Computed values

[r²SCAN+rVV10] Ba,Mo-codoped polar orthorhombic HfO2 (Pca2₁) with 6.25% Ba and 6.25% Mo on the cation sites, stress-free, one quasi-random Hf28Ba2Mo2O64 cell: mean bond length of Mo = 1.935 Å